DFT results

ReWSe$_{4}$, free-standing 2D crystal / TASK / work function Φ: 4.11 eV
In3Te2, (11-20) film, about 9 Å thick, with Al for the outermost In / GGA-PBEsol / work function Φ: 4.31 eV
Pd$_{3}$NbMg$_{2}$ (110) (P4/mmm, #123), 10.3 Å film / HSE / work function Φ: 4.04 eV
Ta2Rh3 (Fdd2), (010) surface, 13.1 Å film / HSE / work function Φ: 4.46 eV
CoFe$_{2}$ (11$\bar{2}$0) (P$\bar{3}$m1, #164), 7.9 Å film / HSE / work function Φ: 4.80 eV
HfZrS2Se2, As substituting for S (next to 2 Hf and 1 Zr) in a sheet, 1 in 12 / HSE (remark: doubtful) / work function Φ: 6.13 eV
YMnGe (P4/nmm), (100) surface, 11.8 Å film / r²SCAN (remark: doubtful) / work function Φ: 3.67 eV
SnTi$_{3}$C (100) (P4/mbm, #127), 11.8 Å film / OFR2 / work function Φ: 2.88 eV
Ag$_{7}$Pt$_{3}$ (110) (Pmm2, #25), 9.2 Å film / vdW-DF-cx / work function Φ: 4.88 eV
WTl$_{2}$Cl$_{4}$Br$_{2}$ (001) (C2/m, #12), 11.4 Å film / r²SCAN / work function Φ: 4.59 eV
RhNbZr$_{2}$ (110) (P4/mmm, #123), 4.7 Å film / r2SCAN+SOC / work function Φ: 3.78 eV
Sn4SbP2 (R-3m), (10-11) surface, 10.5 Å film / SG4 / work function Φ: 4.43 eV